amorphous In-Ga-Zn oxide (In:Ga:Zn = 2:1:3), Ga atom (bonded to 5 O; 2.34 Å from the defect) at interstitial H (charge -1; as a hydroxyl; nearest metals Ga at 2.3 Å, In at 2.7 Å, Zn at 2.7 Å, In at 2.9 Å and In at 3.0 Å) by LAK on r²SCAN geometries (remark: such values missed their lab check; a learned potential made the glass; the structure isn't a minimum in HSE06; it may ionize in a larger cell; metals trap two of the electrons, and in HSE06 such forms are almost never as stable as charge +1) => quadrupole coupling C_Q of ⁷¹Ga -14.7 MHz
amorphous Ga-Zn-O with Ga:Zn = 2:1, Ga atom (bonded to 4 O; 3.51 Å from the defect) at interstitial H (charge -1; as H on metal; nearest metals Zn at 1.6 Å, Zn at 1.7 Å, Zn at 2.8 Å, Ga at 3.0 Å and Zn at 3.1 Å) by r²SCAN (remark: such values missed their lab check; a learned potential made the glass; usually not the lowest form at this charge) => quadrupole coupling C_Q of ⁷¹Ga 14.3 MHz, field-gradient asymmetry η 0.75
amorphous In-Ga-O with In:Ga = 1:5, Ga atom (bonded to 5 O; to 4 O without the defect; 2.75 Å from the defect) at interstitial H (charge -1; as a hydroxyl; nearest metals Ga at 2.6 Å, Ga at 2.7 Å, Ga at 2.8 Å, Ga at 2.9 Å and Ga at 3.0 Å) by r²SCAN (remark: such values missed their lab check; a learned potential made the glass; metals trap two of the electrons, and in HSE06 such forms are almost never as stable as charge +1; includes a lasting rearrangement of the glass) => quadrupole coupling C_Q of ⁷¹Ga -21.4 MHz, field-gradient asymmetry η 0.70
amorphous form of Ga2O3, Ga atom (bonded to 4 O; 3.78 Å from the defect) at an O vacancy with one H 2.3 Å away (charge -1; as H on metal; the missing O was bonded to 3 Ga; the metals nearest to the vacant site are Ga at 1.0 Å, Ga at 1.7 Å, Ga at 3.0 Å, Ga at 3.5 Å and Ga at 3.6 Å) by LAK on r²SCAN geometries (remark: such values missed their lab check; a learned potential made the glass; metals trap two of the electrons; includes a lasting rearrangement of the glass) => quadrupole coupling C_Q of ⁷¹Ga -27.9 MHz
amorphous In-Ga-O with In:Ga = 1:2, Ga atom (bonded to 6 O; 2.52 Å from the defect) at interstitial H (charge +1; as a hydroxyl; nearest metals Ga at 2.4 Å, Ga at 2.5 Å, In at 3.0 Å, Ga at 3.2 Å and Ga at 3.3 Å) by LAK on r²SCAN geometries (remark: such values missed their lab check; a learned potential made the glass; includes a lasting rearrangement of the glass) => quadrupole coupling C_Q of ⁷¹Ga 12.4 MHz
amorphous Ga-Zn-O with Ga:Zn = 5:1, Ga atom (bonded to 4 O; 3.19 Å from the defect) at an O vacancy (charge +2; the missing O was bonded to 3 Ga; nearest metals Ga at 1.8 Å, Ga at 1.9 Å, Ga at 2.6 Å, Ga at 3.2 Å and Ga at 3.3 Å) by r²SCAN (remark: such values missed their lab check; a learned potential made the glass; includes a lasting rearrangement of the glass) => quadrupole coupling C_Q of ⁷¹Ga 14.6 MHz, field-gradient asymmetry η 0.52
In-Ga-Zn oxide (amorphous, 2:3:1 metal atomic ratio), Ga atom (bonded to 4 O at 1.82 to 1.85 Å), non-defective cell, melt-quench realization 5 by HSE06 on r²SCAN geometries (remark: such values missed their lab check; a learned potential made the glass) => quadrupole coupling C_Q of ⁷¹Ga 11.2 MHz
amorphous Ga-Zn-O with Ga:Zn = 1:1, Ga atom (bonded to 4 O; 1.83 Å from the defect) at an O vacancy (charge +2; the missing O was bonded to 3 Ga; nearest metals Ga at 1.8 Å, Ga at 2.2 Å, Ga at 2.5 Å, Zn at 2.9 Å and Zn at 3.8 Å) by r²SCAN (remark: such values missed their lab check; a learned potential made the glass; includes a lasting rearrangement of the glass) => quadrupole coupling C_Q of ⁷¹Ga -15.0 MHz, field-gradient asymmetry η 0.89
In-Ga-Zn oxide (amorphous, 3:2:1 metal atomic ratio), Ga atom (bonded to 4 O at 1.82 to 1.87 Å), non-defective cell, melt-quench realization 5 by HSE06 on r²SCAN geometries (remark: such values missed their lab check; a learned potential made the glass) => quadrupole coupling C_Q of ⁷¹Ga 12.8 MHz
In-Ga-Zn oxide (amorphous, 1:4:1 metal atomic ratio), Ga atom (bonded to 5 O; 3.29 Å from the defect) at interstitial H (charge -1; as H on metal; nearest metals In at 1.8 Å, In at 3.0 Å, Ga at 3.1 Å, Ga at 3.2 Å and Ga at 3.2 Å) by r²SCAN (remark: such values missed their lab check; a learned potential made the glass; usually not the lowest form at this charge; includes a lasting rearrangement of the glass) => quadrupole coupling C_Q of ⁷¹Ga -9.3 MHz, field-gradient asymmetry η 0.63
amorphous In-Ga-O with In:Ga = 1:1, Ga atom (with a share of the trapped electrons; neighbours O at 1.89, 1.91, 2.06 and 2.08 Å; nearest metal In at 2.75 Å; 1.75 Å from the defect) at an O vacancy (charge 0; the missing O was bonded to 1 In and 2 Ga; nearest metals In at 1.5 Å, Ga at 1.8 Å, Ga at 2.5 Å, Ga at 3.0 Å and Ga at 3.6 Å) by HSE06 on r²SCAN geometries (remark: such values missed their lab check; a learned potential made the glass; the sign means little, as η is near 1) => quadrupole coupling C_Q of ⁷¹Ga -21.2 MHz, field-gradient asymmetry η 0.99
amorphous In-Ga-O with In:Ga = 2:1, Ga atom (bonded to 4 O; 3.12 Å from the defect) at an O vacancy holding one H (charge -1; as H on metal; the missing O was bonded to 2 In and 1 Ga; nearest metals Ga at 1.6 Å, In at 1.9 Å, In at 2.4 Å, In at 3.1 Å and Ga at 3.1 Å) by LAK on r²SCAN geometries (remark: such values missed their lab check; a learned potential made the glass; metals trap two of the electrons, and in HSE06 such forms are almost never as stable as charge +1) => quadrupole coupling C_Q of ⁷¹Ga -16.9 MHz